Calculated properties

We ran r2SCAN on K2TiO3 (Cmcm) and found that its energy separation between the two highest valence bands is 0.00 eV.